An H atom (neighbours Ga at 1.67 Å (which has 4 O), Zn at 1.72 Å (3 O); nearest O at 2.51 and 2.58 Å) at interstitial H (charge -1; as H on metal; nearest metals Ga at 1.7 Å, Zn at 1.7 Å, Zn at 2.7 Å, Ga at 3.3 Å and Ga at 3.3 Å) in amorphous InGaZnO<sub>4</sub> was studied in r²SCAN (remark: such values missed their lab check, which had only other elements; a learned potential made the glass; usually not the lowest form at this charge; includes a lasting rearrangement of the glass), where its quadrupole coupling C_Q of ²H equals 0.082 MHz and its field-gradient asymmetry η equals 0.15. Within LAK on r²SCAN geometries, an H atom (neighbours Zn at 1.65 Å (which has 3 O), Zn at 1.72 Å (3 O), Zn at 2.11 Å (4 O); nearest O at 2.50 and 2.65 Å) at interstitial H (charge -1; as H on metal; nearest metals Zn at 1.7 Å, Zn at 1.7 Å, Zn at 2.1 Å, Zn at 2.6 Å and In at 3.1 Å) in amorphous In-Zn oxide (In:Zn = 1:5) (remark: such values missed their lab check, which had only other elements; a learned potential made the glass; usually not the lowest form at this charge) is found to have a quadrupole coupling C_Q of ²H of 0.067 MHz and a field-gradient asymmetry η of 0.38. An H atom (of a hydroxyl; nearest O at 1.011 and 1.53 Å; its O has Ga at 1.88 Å (which has 4 O), Ga at 1.95 Å (5 O)) at interstitial H (charge +1; as a hydroxyl; nearest metals Ga at 2.3 Å, Ga at 2.5 Å, Ga at 2.5 Å, Ga at 2.9 Å and Zn at 3.0 Å) in amorphous In-Ga-Zn oxide (In:Ga:Zn = 2:3:1) was studied in HSE06 on r²SCAN geometries (remark: such values missed their lab check, which had only other elements; a learned potential made the glass; includes a lasting rearrangement of the glass), where its quadrupole coupling C_Q of ²H equals 0.167 MHz and its field-gradient asymmetry η equals 0.15. An H atom (neighbours Ga at 1.62 Å (which has 4 O), In at 2.19 Å (5 O); nearest O at 2.51 and 2.52 Å) at an O vacancy holding one H (charge -1; as H on metal; the missing O was bonded to 2 In and 1 Ga; nearest metals Ga at 1.9 Å, In at 2.3 Å, In at 2.3 Å, In at 3.3 Å and In at 3.5 Å) in amorphous In-Ga-Zn-O (In:Ga:Zn = 3:2:1) was studied in LAK on r²SCAN geometries (remark: such values missed their lab check, which had only other elements; a learned potential made the glass; it may ionize in a larger cell; metals trap two of the electrons, and in HSE06 such forms are almost never as stable as charge +1), where its quadrupole coupling C_Q of ²H equals 0.056 MHz and its field-gradient asymmetry η equals 0.58. An H atom (of a hydroxyl; nearest O at 0.995 and 1.69 Å; its O has Ga at 1.87 Å (which has 4 O), Ga at 2.15 Å (5 O), In at 2.34 Å (6 O)) at interstitial H (charge +1; as a hydroxyl; nearest metals Ga at 2.2 Å, Zn at 2.4 Å, Ga at 2.7 Å, In at 2.8 Å and In at 2.9 Å) in amorphous In-Ga-Zn-O (In:Ga:Zn = 1:4:1) was studied in r²SCAN (remark: such values missed their lab check, which had only other elements; a learned potential made the glass), where its quadrupole coupling C_Q of ²H equals 0.206 MHz and its field-gradient asymmetry η equals 0.06. Within HSE06 on r²SCAN geometries, an H atom (of a hydroxyl; nearest O at 0.992 and 1.71 Å; its O has Ga at 1.94 Å (which has 5 O), In at 2.31 Å (4 O), In at 2.52 Å (6 O)) at interstitial H (charge -1; as a hydroxyl; nearest metals Ga at 2.5 Å, In at 2.7 Å, In at 2.9 Å, In at 2.9 Å and In at 2.9 Å) in amorphous In-Ga-Zn-O (In:Ga:Zn = 10:1:1) (remark: such values missed their lab check, which had only other elements; a learned potential made the glass; metals trap two of the electrons, and in HSE06 such forms are almost never as stable as charge +1) is found to have a quadrupole coupling C_Q of ²H of 0.212 MHz and a field-gradient asymmetry η of 0.06. Within LAK on r²SCAN geometries, an H atom (of a hydroxyl; nearest O at 0.971 and 2.31 Å; its O has Ga at 1.92 Å (which has 5 O), In at 2.10 Å (5 O)) at interstitial H (charge +1; as a hydroxyl; nearest metals Ga at 2.4 Å, In at 2.6 Å, Ga at 3.1 Å, Ga at 3.2 Å and In at 3.2 Å) in a-In-Ga-O (cation ratio In:Ga = 1:2) (remark: such values missed their lab check, which had only other elements; a learned potential made the glass; includes a lasting rearrangement of the glass) is found to have a quadrupole coupling C_Q of ²H of 0.277 MHz and a field-gradient asymmetry η of 0.12. An H atom (neighbours Ga at 1.65 Å (which has 3 O), In at 2.07 Å (5 O); nearest O at 2.84 and 2.84 Å) at interstitial H (charge -1; as H on metal; nearest metals Ga at 1.7 Å, In at 2.1 Å, Zn at 3.5 Å, Ga at 3.6 Å and Ga at 3.8 Å) in amorphous In-Ga-Zn oxide (In:Ga:Zn = 1:2:1) was studied in HSE06 on r²SCAN geometries (remark: such values missed their lab check, which had only other elements; a learned potential made the glass; usually not the lowest form at this charge; includes a lasting rearrangement of the glass), where its quadrupole coupling C_Q of ²H equals 0.084 MHz and its field-gradient asymmetry η equals 0.02. Within HSE06 on r²SCAN geometries, an H atom (neighbours Zn at 1.64 Å (which has 4 O), Zn at 1.66 Å (3 O); nearest O at 2.58 and 2.62 Å) at interstitial H (charge -1; as H on metal; nearest metals Zn at 1.6 Å, Zn at 1.7 Å, Zn at 2.3 Å, Zn at 2.5 Å and Ga at 2.9 Å) in a-Ga-Zn-O (cation ratio Ga:Zn = 1:2) (remark: such values missed their lab check, which had only other elements; a learned potential made the glass; usually not the lowest form at this charge) is found to have a quadrupole coupling C_Q of ²H of 0.075 MHz and a field-gradient asymmetry η of 0.34. An H atom (neighbours In at 1.83 Å (which has 4 O), In at 2.37 Å (5 O); nearest O at 2.59 and 2.63 Å) at an O vacancy holding one H (charge -1; as H on metal; the missing O was bonded to 4 In; nearest metals In at 2.0 Å, In at 2.2 Å, In at 2.4 Å, In at 2.6 Å and Ga at 3.4 Å) in a-In-Ga-O (cation ratio In:Ga = 2:1) was studied in HSE06 on r²SCAN geometries (remark: such values missed their lab check, which had only other elements; a learned potential made the glass; it may ionize in a larger cell; metals trap two of the electrons, and in HSE06 such forms are almost never as stable as charge +1; includes a lasting rearrangement of the glass), where its quadrupole coupling C_Q of ²H equals 0.053 MHz and its field-gradient asymmetry η equals 0.17. An H atom (neighbours In at 1.86 Å (which has 5 O), In at 1.93 Å (5 O); nearest O at 2.51 and 2.52 Å) at interstitial H (charge -1; as H on metal; nearest metals In at 1.9 Å, In at 1.9 Å, Ga at 3.2 Å, Ga at 3.3 Å and Ga at 3.3 Å) in amorphous In-Ga-Zn-O (In:Ga:Zn = 3:1:1) was studied in LAK on r²SCAN geometries (remark: such values missed their lab check, which had only other elements; a learned potential made the glass; usually not the lowest form at this charge), where its quadrupole coupling C_Q of ²H equals 0.048 MHz and its field-gradient asymmetry η equals 0.57. Within r²SCAN, an H atom (neighbours Zn at 1.61 Å (which has 3 O), Zn at 1.79 Å (4 O); nearest O at 2.53 and 2.61 Å) at interstitial H (charge -1; as H on metal; nearest metals Zn at 1.6 Å, Zn at 1.8 Å, Zn at 2.5 Å, In at 2.9 Å and Zn at 3.3 Å) in a-In-Zn-O (cation ratio In:Zn = 1:2) (remark: such values missed their lab check, which had only other elements; a learned potential made the glass; usually not the lowest form at this charge) is found to have a quadrupole coupling C_Q of ²H of 0.073 MHz and a field-gradient asymmetry η of 0.15. Within LAK on r²SCAN geometries, an H atom (neighbours Ga at 1.64 Å (which has 3 O), Zn at 1.72 Å (3 O); nearest O at 2.56 and 2.75 Å) at an O vacancy holding one H (charge +1; as H on metal; the missing O was bonded to 1 Ga and 3 Zn; nearest metals Ga at 1.7 Å, Zn at 2.0 Å, Zn at 2.3 Å, Zn at 2.4 Å and Zn at 3.4 Å) in a-Ga-Zn-O (cation ratio Ga:Zn = 1:5) (remark: such values missed their lab check, which had only other elements; a learned potential made the glass) is found to have a quadrupole coupling C_Q of ²H of 0.068 MHz and a field-gradient asymmetry η of 0.47. Within r²SCAN, an H atom (of a hydroxyl; nearest O at 1.016 and 1.62 Å; its O has Zn at 2.09 Å (which has 4 O), In at 2.19 Å (5 O), In at 2.28 Å (5 O)) at interstitial H (charge -1; as a hydroxyl; nearest metals Zn at 2.5 Å, In at 2.7 Å, In at 2.9 Å, In at 2.9 Å and In at 3.1 Å) in a-In-Zn-O (cation ratio In:Zn = 5:1) (remark: such values missed their lab check, which had only other elements; a learned potential made the glass; it may ionize in a larger cell; metals trap two of the electrons, and in HSE06 such forms are almost never as stable as charge +1; includes a lasting rearrangement of the glass) is found to have a quadrupole coupling C_Q of ²H of 0.166 MHz and a field-gradient asymmetry η of 0.03. An H atom (of a hydroxyl; nearest O at 0.982 and 1.96 Å; its O has Ga at 1.89 Å (which has 4 O), Ga at 1.92 Å (4 O)) at interstitial H (charge +1; as a hydroxyl; nearest metals Ga at 2.4 Å, Ga at 2.5 Å, Ga at 2.6 Å, Zn at 2.9 Å and Zn at 3.1 Å) in a-Ga-Zn-O (cation ratio Ga:Zn = 1:1) was studied in HSE06 on r²SCAN geometries (remark: such values missed their lab check, which had only other elements; a learned potential made the glass; includes a lasting rearrangement of the glass), where its quadrupole coupling C_Q of ²H equals 0.243 MHz and its field-gradient asymmetry η equals 0.08.